Computed values

harmonic transition-state theory on rev-vdW-DF2 predicts that the elementary step IrF<sub>6</sub>* + Si* → IrF<sub>5</sub>* + SiF* on Ir(111) (remark: this method missed its lab check on barriers) has a lg(k<sub>f</sub>/s⁻¹) at 200 °C, site-normalised, unit coverages of 8.8, a lg(k<sub>f</sub>/s⁻¹) at 300 °C, site-normalised, unit coverages of 9.5, a lg(k<sub>f</sub>/s⁻¹) at 400 °C, site-normalised, unit coverages of 10.0 and a log10(k<sub>rev</sub>/s⁻¹) at 300 °C, per site at unit coverages of -14.2.
harmonic transition-state theory on optB88-vdW//rev-vdW-DF2 gives CCC(C)O* dissociation into CCO* and C2* on Ru(10-11) (remark: the same calculation in rev-vdW-DF2 missed its lab check on barriers) a base-10 logarithm of the forward reaction rate constant in s⁻¹ at 200 °C of 6.7, a base-10 logarithm of the forward reaction rate constant in s⁻¹ at 300 °C of 7.8, a base-10 logarithm of the forward reaction rate constant in s⁻¹ at 400 °C of 8.6 and a log10(k<sub>rev</sub>/s⁻¹) at 300 °C, per site at unit coverages of 2.9.
harmonic transition-state theory on optB88-vdW//rev-vdW-DF2 predicts that decomposition of surface-bound W(cyclo-CCHCHCHCH) to adsorbed W and adsorbed cyclo-CCHCHCHCH on tungsten (110) (remark: the same calculation in rev-vdW-DF2 missed its lab check on barriers; no saddle, and the path may rise further) has a base-10 logarithm of the forward reaction rate constant in s⁻¹ at 200 °C of 7.8, a base-10 logarithm of the forward reaction rate constant in s⁻¹ at 300 °C of 8.6, a base-10 logarithm of the forward reaction rate constant in s⁻¹ at 400 °C of 9.1 and a log10(k<sub>rev</sub>/s⁻¹) at 300 °C, per site at unit coverages of 9.3.
harmonic transition-state theory on optB88-vdW//rev-vdW-DF2 gives CH<sub>3</sub>CCH<sub>2</sub>(a) → CH<sub>2</sub>CCH<sub>2</sub>(a) + H(a) on IrAl(110)-Al/Ir (remark: the same calculation in rev-vdW-DF2 missed its lab check on barriers) a base-10 logarithm of the forward reaction rate constant in s⁻¹ at 200 °C of 6.2, a base-10 logarithm of the forward reaction rate constant in s⁻¹ at 300 °C of 7.3, a base-10 logarithm of the forward reaction rate constant in s⁻¹ at 400 °C of 8.2 and a log10(k<sub>rev</sub>/s⁻¹) at 300 °C, per site at unit coverages of 5.5.
harmonic transition-state theory on optB88-vdW//rev-vdW-DF2 gives CH<sub>3</sub>N(CH<sub>2</sub>)CH<sub>3</sub>(a) → CH<sub>3</sub>N(CH<sub>2</sub>)CH<sub>2</sub>(a) + H(a) on RhAl(110)-Al/Rh (remark: the same calculation in rev-vdW-DF2 missed its lab check on barriers) a base-10 logarithm of the forward reaction rate constant in s⁻¹ at 200 °C of 4.8, a base-10 logarithm of the forward reaction rate constant in s⁻¹ at 300 °C of 6.2, a base-10 logarithm of the forward reaction rate constant in s⁻¹ at 400 °C of 7.1 and a log10(k<sub>rev</sub>/s⁻¹) at 300 °C, per site at unit coverages of 5.9.
harmonic transition-state theory on RPBE//rev-vdW-DF2 predicts that the reaction of adsorbed MoBr<sub>4</sub> with adsorbed BH<sub>2</sub> to form adsorbed MoBr<sub>3</sub> and BH<sub>2</sub>Br on Mo(110) (remark: only an estimate, as no saddle converged; a reactant or product has no intact minimum; further bonds break past the saddle) has a lg(k<sub>f</sub>/s⁻¹) at 200 °C, site-normalised, unit coverages of 4.6, a lg(k<sub>f</sub>/s⁻¹) at 300 °C, site-normalised, unit coverages of 5.9 and a lg(k<sub>f</sub>/s⁻¹) at 400 °C, site-normalised, unit coverages of 6.7.
harmonic transition-state theory on rev-vdW-DF2 predicts that the elementary step Co(CO)* → Co* + CO* on the Al/Co-terminated CoAl(110) slab (remark: this method missed its lab check on barriers; the program warned about an electronic state) has a base-10 logarithm of the forward reaction rate constant in s⁻¹ at 200 °C of 11.8, a base-10 logarithm of the forward reaction rate constant in s⁻¹ at 300 °C of 11.9, a base-10 logarithm of the forward reaction rate constant in s⁻¹ at 400 °C of 12.0 and a log10(k<sub>rev</sub>/s⁻¹) at 300 °C, per site at unit coverages of 7.5.
harmonic transition-state theory on RPBE//rev-vdW-DF2 predicts that the elementary step C<sub>2</sub>H<sub>5</sub>* → C<sub>2</sub>H<sub>4</sub>* + H* on β-Mo<sub>2</sub>N(001) (Mo/N termination) has a base-10 logarithm of the forward reaction rate constant in s⁻¹ at 200 °C of 7.9, a base-10 logarithm of the forward reaction rate constant in s⁻¹ at 300 °C of 8.8, a base-10 logarithm of the forward reaction rate constant in s⁻¹ at 400 °C of 9.4 and a log10(k<sub>rev</sub>/s⁻¹) at 300 °C, per site at unit coverages of 7.3.
harmonic transition-state theory on r2SCAN+rVV10//rev-vdW-DF2 predicts that the reaction AlH(CH3)2Br* → Al(CH3)2Br* + H* on Al-terminated Al3Ta(110) (remark: the same calculation in rev-vdW-DF2 missed its lab check on barriers) has a base-10 logarithm of the forward reaction rate constant in s⁻¹ at 200 °C of 9.5, a base-10 logarithm of the forward reaction rate constant in s⁻¹ at 300 °C of 9.9, a base-10 logarithm of the forward reaction rate constant in s⁻¹ at 400 °C of 10.1 and a log10(k<sub>rev</sub>/s⁻¹) at 300 °C, per site at unit coverages of 9.7.
harmonic transition-state theory on RPBE//rev-vdW-DF2 predicts that the reaction SiHF2* → SiF2* + H* on Si-terminated C49-TiSi2(021) (axes a < c < b) (remark: the barrier may be too low, as DFT didn't follow the whole path) has a base-10 logarithm of the forward reaction rate constant in s⁻¹ at 200 °C of 7.8, a base-10 logarithm of the forward reaction rate constant in s⁻¹ at 300 °C of 8.7, a base-10 logarithm of the forward reaction rate constant in s⁻¹ at 400 °C of 9.4 and a log10(k<sub>rev</sub>/s⁻¹) at 300 °C, per site at unit coverages of 5.7.
harmonic transition-state theory on rev-vdW-DF2 predicts that CH<sub>2</sub>CHCH* → C<sub>2</sub>H<sub>2</sub>* + CH<sub>2</sub>* on Si-terminated IrSi(011) (b < a < c) (remark: this method missed its lab check on barriers) has a base-10 logarithm of the forward reaction rate constant in s⁻¹ at 200 °C of -2.2, a base-10 logarithm of the forward reaction rate constant in s⁻¹ at 300 °C of 0.5, a base-10 logarithm of the forward reaction rate constant in s⁻¹ at 400 °C of 2.4 and a log10(k<sub>rev</sub>/s⁻¹) at 300 °C, per site at unit coverages of 5.4.
harmonic transition-state theory on rev-vdW-DF2 predicts that Co(CO)(NO)* dissociation to Co(NO)* + CO* on Si-precovered CoSi(100) (Co/Si termination, 15.4 Si adatoms nm⁻²) (1.17 nm² of surface per periodic cell) (remark: this method missed its lab check on clean surfaces' barriers; the surface itself rearranges; the layer rearranges into a higher form than its reference, and a lower one may exist) has a base-10 logarithm of the forward reaction rate constant in s⁻¹ at 200 °C of 2.0, a base-10 logarithm of the forward reaction rate constant in s⁻¹ at 300 °C of 4.4 and a base-10 logarithm of the forward reaction rate constant in s⁻¹ at 400 °C of 6.0.
harmonic transition-state theory on optB88-vdW//rev-vdW-DF2 gives the elementary step cyclo[CH<sub>2</sub>CH<sub>2</sub>CH<sub>2</sub>CH<sub>2</sub>CH<sub>2</sub>CH]* → cyclo[CH<sub>2</sub>CH<sub>2</sub>CH<sub>2</sub>CH<sub>2</sub>CHCH]* + H* over Si-terminated MoSi<sub>2</sub>(112) (tetragonal phase) (remark: the same calculation in rev-vdW-DF2 missed its lab check on barriers) a base-10 logarithm of the forward reaction rate constant in s⁻¹ at 200 °C of -4.2, a base-10 logarithm of the forward reaction rate constant in s⁻¹ at 300 °C of -1.1, a base-10 logarithm of the forward reaction rate constant in s⁻¹ at 400 °C of 1.1 and a log10(k<sub>rev</sub>/s⁻¹) at 300 °C, per site at unit coverages of 1.4.
harmonic transition-state theory on rev-vdW-DF2 predicts that the reaction SiHI* → SiH* + I* on Cu(111) (remark: this method missed its lab check on barriers) has a base-10 logarithm of the forward reaction rate constant in s⁻¹ at 200 °C of 11.8, a base-10 logarithm of the forward reaction rate constant in s⁻¹ at 300 °C of 11.9, a base-10 logarithm of the forward reaction rate constant in s⁻¹ at 400 °C of 11.9 and a log10(k<sub>rev</sub>/s⁻¹) at 300 °C, per site at unit coverages of 8.3.
harmonic transition-state theory on r2SCAN+rVV10//rev-vdW-DF2 predicts that the reaction Ti(NH)Cl4* → Ti(HCl)NCl3* on N/Ti-terminated TiN(100) (remark: the same calculation in rev-vdW-DF2 missed its lab check on barriers; no saddle was found on the path) has a base-10 logarithm of the forward reaction rate constant in s⁻¹ at 200 °C of -1.3, a base-10 logarithm of the forward reaction rate constant in s⁻¹ at 300 °C of 1.5 and a base-10 logarithm of the forward reaction rate constant in s⁻¹ at 400 °C of 3.4.
harmonic transition-state theory on rev-vdW-DF2 predicts that the elementary step BH<sub>3</sub>* + Cl* → BH<sub>2</sub>* + HCl* on Ni(111) (remark: this method missed its lab check on barriers; probably too high; only an estimate, as no saddle converged) has a lg(k<sub>f</sub>/s⁻¹) at 200 °C, site-normalised, unit coverages of -2.3, a lg(k<sub>f</sub>/s⁻¹) at 300 °C, site-normalised, unit coverages of 1.1, a lg(k<sub>f</sub>/s⁻¹) at 400 °C, site-normalised, unit coverages of 3.4 and a log10(k<sub>rev</sub>/s⁻¹) at 300 °C, per site at unit coverages of 12.1.